DFT results

Compound, Space group, System, Theory, Result, lab value
β-HgS, -, +2.4% uniaxial deformation along [110], PBEsol, spectral reflectance at 589 nm 30.60 %; n at 589 nm 3.175; optical constant k at λ = 589 nm 0.933; n at 193 nm 2.099; optical constant k at λ = 193 nm 1.227, "unstrained HgS (F-43m): refractive index = 3.37 (at 589 nm, 4-coordinate polymorph)"
TiP-type HfAs, -, -, r2SCAN, spectral reflectance at 589 nm 53.50 %; n at 589 nm 2.665; n at 193 nm 2.127; optical constant k at λ = 193 nm 2.332, -
Rb3ReO4, Imm2, +2.4% uniaxial strain along [001], r²SCAN0, spectral reflectance at 589 nm 7.953 %; n at 589 nm 1.786; optical constant k at λ = 589 nm 0.000; n at 193 nm 2.070; optical constant k at λ = 193 nm 0.288, -
Al3InBAs5, R3m, -, r2SCAN, spectral reflectance at 589 nm 31.96 %; n at 589 nm 3.579; optical constant k at λ = 589 nm 0.275; n at 193 nm 1.433; optical constant k at λ = 193 nm 2.741, -
Fr3CsBrCl3, Amm2, -, HSE06+BSE, spectral reflectance at 589 nm 7.430 %; n at 589 nm 1.749, -
Nb5Mo3, P4/mmm, at 5 GPa, r2SCAN, spectral reflectance at 589 nm 59.65 %; n at 589 nm 3.485; optical constant k at λ = 589 nm 3.799; n at 193 nm 0.995; optical constant k at λ = 193 nm 3.098, -
Ca2IrO4, I4/mmm, -, HLE17, spectral reflectance at 589 nm 11.45 %; n at 589 nm 1.975; optical constant k at λ = 589 nm 0.266; n at 193 nm 2.387; optical constant k at λ = 193 nm 1.745, -
Zn2Cu2Pd, R-3m, using the PdAu2Zn2 cell parameters, PBEsol, spectral reflectance at 589 nm 64.79 %; n at 589 nm 1.369; optical constant k at λ = 589 nm 3.153; n at 193 nm 1.163; optical constant k at λ = 193 nm 1.679, -